Calculated properties

With r²SCAN, we obtain for tetragonal (P42/nmc) HfO2 with Sr on 3.12% of the cation sites, compensating vacancies on 1.56% of the O sites and uncompensated vacancies on 1.56% of the O sites (stress-free, one quasi-random Hf31SrO62 cell) (remark: the same calculation in r2SCAN+rVV10 missed its lab check; the tetragonal cell is distorted, and is tetragonal only on average) a direction-averaged clamped-strain static permittivity of 29.2, a lowest principal low-frequency permittivity at constant strain, electronic plus ionic of 21.6, an ε2^S (static, ε1^S ≤ ε2^S ≤ ε3^S, principal values) of 31.9 and a largest eigenvalue of the static dielectric tensor at fixed strain of 34.0.
With HISS, we obtain for V_O containing one H in amorphous In_3Si_1Zn_2O_x (remark: a learned potential made the glass; not checked against measurements; some of its traps are shallow in r2SCAN, and may ionise in a larger cell; at some sites another trap is over 1 eV lower) a site-to-site standard deviation of the +1/-1 thermodynamic transition level of 0.23 eV and a σ of ε(+1/-1) over sites, after any downhill hop at each charge of 0.19 eV.
Calculations on Au at the Zr position in zircon (ZrSiO4) with DD-RSH-CAM (remark: spin-orbit coupling matters here, and is left out; less sure for a partly filled d or f shell) yield a (-2/-3) defect level above the top of the valence band of 5.36 eV and a (-2/-3) defect level below the bottom of the conduction band of 2.64 eV.
With GGA-PBEsol, we obtain for NbAl3 (#139) (D022 structure, [001] tensile loading, all other stress components relaxed to zero) (remark: the same calculation in r2SCAN missed its lab check; in r2SCAN an instability sets in before the peak) an ideal tensile strength (ITS, first local maximum in true stress) of 31.5 GPa.
With harmonic transition-state theory on r2SCAN+rVV10//rev-vdW-DF2, we obtain for the reaction [CH3][N]1[Si]2[N]([CH3])[C]12[CH3]* → cyclo[C(CH3)(NCH3)N(CH3)Si]* on Ni/Si-terminated NiSi(010) (axes b < a < c) (remark: the same calculation in rev-vdW-DF2 missed its lab check on barriers; a bond is so stretched that an adsorbate may be little more than its pieces; further bonds break past the saddle) a log₁₀ of the backward rate constant kb (s⁻¹) at 300 °C of 12.9.
Calculations on the reaction Ti(CH3CH(CH3)O)4* → Ti(CH3CH(CH3)O)3(CH3C(CH3)O)* + H* on Si-terminated C54-TiSi2(111) precovered with 4.4 I per nm² (periodic surface cell of 1.82 square nanometres) with RPBE//rev-vdW-DF2 yield a TS energy vs. gas-phase reactant of 2.74 eV.
With rev-vdW-DF2, we obtain for a supported Nb_4 cluster on a graphene sheet (unreacted with the surface) (remark: the same calculation in r2SCAN+rVV10 missed its lab check) a ΔE(upright or heaped − flat-lying) of -0.48 eV.
With r2SCAN+rVV10, we obtain for a gain peak (mostly the umbrella of CH3 bonded to Al) in the infrared difference spectrum (after less before, reacting groups only, field normal to the surface, 20 cm-1 line width) of the step O-SiMe3* + AlMe2(OiPr) → O-AlMe(OiPr)* + SiMe4 (earlier: SiMe3(NMe2) binds at O-H and loses NMe2 as HNMe2) on (101)-oriented alpha-cristobalite SiO2 with 4.9 Q3 Si-OH surface sites per nm² (slab model with a cell area of 1.6 nm²) (remark: such values missed their lab check in r2SCAN+rVV10; the product may have lower forms) a vibrational frequency in the harmonic approximation of 1223 cm⁻¹.
With HSE, we obtain for Os at the Mg position in MgO (#225) (total magnetic moment 2 μB for q = +2 and 1 μB for q = +1) (remark: such energies were too low in their lab check) a vertical emission energy for recombination of a conduction band electron with the defect in charge state +2 of 2.86 eV, a Franck-Condon photoionization energy for electron release from charge +1 of 5.19 eV, a vertical transition energy for radiative hole capture, initial charge state +1 of 1.35 eV and a vertical photoionisation energy for hole release from charge state +2 of 3.68 eV.
With r2SCAN+rVV10, we obtain for a Si atom (bonded to 2 H and 2 N, and to 2 Mo of the surface) of intact adsorbed SiH2(NMe2)2 on adsorbate-free Mo (110) facet (surface coverage 0.89 nm⁻²) a bond distance R(Si–H) of 1.68 Å, a Si-N bond length (min) of 1.73 Å, a longest Si–N bond of 1.84 Å, a Si–Mo(surf) bond length of 2.54 Å and a height along the surface normal, measured from the adsorbate-free slab's topmost heavy atom of 2.0 Å.
With HSE06 on r2SCAN+rVV10 geometries, we obtain for a free-standing (001) film of 6 cation layers cut from tetragonal (P42/nmc) ZrO2 (indexed on a 3.6 × 3.6 × 5.2 Å cell, with 2 HF taken up on each face per 26 Å² cell) (remark: not checked against measurements; the bare film is only metastable; it may have no barrier to the lower form; only metastable) a reaction energy per HF taken up by the bare film (negative if exothermic) of -1.399 eV.
Calculations on an In atom (neighbours O at 2.10, 2.15, 2.16 and 2.23 Å; H at 1.86 Å; nearest metal Zn at 3.10 Å; 1.86 Å from the defect) at an O vacancy holding one H (charge 0; as H on metal; the missing O was bonded to 3 In; nearest metals In at 2.1 Å, In at 2.1 Å, In at 2.2 Å, In at 3.1 Å and Zn at 3.5 Å) in a-InZnO (In:Zn = 5:1) with HSE06 on r2SCAN geometries (remark: a learned potential made the glass; the structure isn't a minimum in HSE06; it may ionize in a larger cell; this form is never the stable one in HSE06) yield a Ns↑ − Ns↓ in the atom's PAW sphere of 0.009 electrons, a l = 1 projected spin population in the atom's PAW augmentation sphere of 0.010 electrons and a local d spin magnetization in the PAW sphere of 0.002 electrons.
Calculations on a Ga atom (bonded to 3 N at 1.96 to 2.00 Å; 0.0 Å from the defect's centre; 0.7 Å into the GaN from the interface at the Ga face (0001) of GaN) at a Ga dangling bond (backed by three N) (charge 0; spin moment 1 μB; 0.7 Å into the GaN from the interface at the Ga face (0001) of GaN) in a stack of SiO2 on the polar planes of GaN with HSE06 ΔSCF (remark: atoms' shifts narrowly missed their lab check; one small model of the interface; the mean of any spin-split line) yield a Ga 2p core-level shift relative to the mean binding energy inside defect-free GaN of -0.46 eV.
Calculations on dissolved Sb in Ni2Al3 (P-3m1) (rich limits set by the pure elements or spontaneous vacancies, ignoring other compounds) with r²SCAN (remark: this method missed its lab check; this route is in doubt) yield an equilibrium activation energy Q for diffusion via Al vacancies in the Ni-rich limit, measured from its lowest-energy site of 2.81 eV and an equilibrium activation energy for diffusion by the Al vacancy mechanism, relative to its most stable site (Al-rich limit) of 3.87 eV.
Calculations on CH4(ads) on Rh(100) with r2SCAN+rVV10//rev-vdW-DF2 (remark: the same calculation in rev-vdW-DF2 missed its lab check on binding energies) yield a Gibbs free energy change on adsorption (harmonic) at 200 °C and 10 Pa of 0.56 eV, a Gibbs free energy change on adsorption (harmonic) at 300 °C and 10 Pa of 0.71 eV and a Gibbs free energy change on adsorption (harmonic) at 400 °C and 10 Pa of 0.86 eV.
Calculations on a Zn atom (neighbours O at 1.94, 1.95 and 1.95 Å; H at 1.65 Å; nearest metal Zn at 2.85 Å; 1.65 Å from the defect) at an O vacancy holding two H (charge 0; as two H on metals; the missing O was bonded to 2 In and 2 Zn; nearest metals Zn at 2.1 Å, Zn at 2.1 Å, In at 2.2 Å, In at 2.8 Å and Zn at 3.2 Å) in a-InZnO (In:Zn = 1:5) with r²SCAN (remark: such values missed their lab check; a learned potential made the glass; the sign means little, as η is near 1) yield a C_Q(⁶⁷Zn) of -12.6 MHz and a quadrupolar asymmetry of 0.90.